{"compound": "Rh2CuSi", "space_group": "P4/mmm", "system": "Ga substituting for Si, 1 in 8", "method": "DFT-PBEsol", "ΔE_sub [eV]": 0.8}
{"compound": "Al11LaPd", "space_group": "C2/m", "system": "copper incorporated on the palladium sublattice, 1 in 4", "method": "PET-OMat-S (machine-learned potential)", "ΔE_sub [eV]": 1.5}
{"compound": "Ba3Zn4Ga2", "space_group": "C2/m", "system": "Cd substituting for Zn (next to 2 Ga and 1 Zn), 1 in 12", "method": "DFT (r2SCAN)", "remark": "doubtful: it includes the strain energy of another functional's geometry", "ΔE_sub [eV]": -0.1}
{"compound": "Ga2S2Te", "space_group": "I41md", "system": "Ta substituting for Ga, 1 in 16", "method": "DFT (r2SCAN)", "ΔE_sub [eV]": 1.8}
{"compound": "ClI2Zr", "space_group": "Ama2", "system": "hafnium incorporated on the zirconium sublattice, 1 in 8", "method": "optB88-vdW", "ΔE_sub [eV]": 0.2}
{"compound": "Ca2O3V", "space_group": "Immm", "system": "chlorine incorporated on the oxygen sublattice (site 1 of 2), 1 in 24", "method": "DFT-PBEsol", "ΔE_sub [eV]": 4.6}
{"compound": "Co3U", "space_group": "C2/m", "system": "nickel incorporated on the cobalt sublattice (site 1 of 3), 1 in 27", "method": "DFT (r2SCAN)", "ΔE_sub [eV]": -0.3}
{"compound": "In3Pt2", "space_group": "P-3m1", "system": "lead incorporated on the indium sublattice (6-fold site), 1 in 18", "method": "PET-OMat-S (machine-learned potential)", "ΔE_sub [eV]": 0.9}
{"compound": "AlAs4B2Ga", "space_group": "Amm2", "system": "mercury incorporated on the gallium sublattice, 1 in 4", "method": "PET-OMat-S+D3(BJ) (machine-learned potential)", "ΔE_sub [eV]": 1.4}
{"compound": "cubic KO3Ta", "system": "lead incorporated on the potassium sublattice, 1 in 8", "method": "DFT (r2SCAN)", "remark": "doubtful", "ΔE_sub [eV]": 2.6}
{"compound": "Au2BiCu2Sn", "space_group": "I4mm", "system": "silver incorporated on the gold sublattice (next to 1 Au, 4 Bi, 4 Cu and 1 Sn), 1 in 10", "method": "DFT (r2SCAN)", "ΔE_sub [eV]": 0.4}
{"compound": "AsIn3SSe2", "space_group": "Pmn21", "system": "germanium incorporated on the arsenic sublattice, 1 in 4", "method": "PBEsol+D3(BJ)", "remark": "doubtful: it includes the strain energy of another functional's geometry", "ΔE_sub [eV]": 0.9}
{"compound": "Al6PtRh5", "space_group": "C2/m", "system": "germanium incorporated on the aluminum sublattice (next to 6 Al, 2 Pt and 6 Rh), 1 in 18", "method": "BEEF-vdW", "ΔE_sub [eV]": 1.8}
{"compound": "Br5Cs2Tl3", "space_group": "C2/m", "system": "lead incorporated on the thallium sublattice (6-fold site), 1 in 9", "method": "r2SCAN+rVV10", "ΔE_sub [eV]": 1.4}
{"compound": "BiTaO4", "space_group": "P-1", "system": "Zr substituting for Bi (site 2 of 2), 1 in 4", "method": "DFT (r2SCAN)", "ΔE_sub [eV]": -4.2}
{"compound": "SiTe2", "system": "tin incorporated on the silicon sublattice in a sheet, 1 in 8", "method": "TPSS", "remark": "doubtful: it includes the strain energy of another functional's geometry", "ΔE_sub [eV]": -0.1}